Simulation summary

At the r²SCAN level, intergranular diffusion of C along the Σ5 (310)[001] symmetrical tilt boundary in fcc Cu (remark: this method missed its lab check) shows a segregation energy from its most stable site in bulk Cu (negative if bound) of -0.96 eV. At the harmonic transition-state theory on optB88-vdW//rev-vdW-DF2 level, the reaction Ru(acac)2(CO)2* → Ru(acac)2(CO)* + CO* on Al-terminated RuAl(100) precovered with 11.2 H per nm² (1.61 nm² cell, acac: acetylacetonate) (remark: the same calculation in rev-vdW-DF2 missed its lab check on clean surfaces' barriers; any barrier to entering the layer is left out; may be too fast, as any rise to the separated fragments isn't counted) shows a log10 of the reaction probability per collision from the gas (300 °C, if the layer doesn't block it) of 0.0. According to r2SCAN+rVV10//rev-vdW-DF2, the reaction SiH2F2* → SiH2F* + F* on Si-terminated Mo5Si3(110) (remark: not checked against measurements) has a reaction energy (each species adsorbed separately) of 0.09 eV. According to transition-state theory on rev-vdW-DF2//r2SCAN+rVV10, the etch step CF4(g) → CF3 (on 1 Al and 1 O) + F (on 1 Al) (CF4 breaking its C-F bond) on bare amorphous Al2O3 (1.11 nm² cell) (remark: not checked against measurements; one patch of a glass that a learned potential made) has a log10 of the rate of crossing the barrier in s⁻¹ (from the gas at 1 Torr, per free site, 25 °C) of -17.0, a log10 of the rate of crossing the barrier in s⁻¹ (from the gas at 1 Torr, per free site, 250 °C) of -8.8, a log10 of the rate of crossing the barrier in s⁻¹ (from the gas at 1 Torr, per free site, 600 °C) of -4.2, a log10 of the rate constant of crossing the barrier in s⁻¹ (from the adsorbed state, 25 °C) of -9.6 and a log10 of the rate constant of crossing the barrier in s⁻¹ (from the adsorbed state, 250 °C) of -0.3.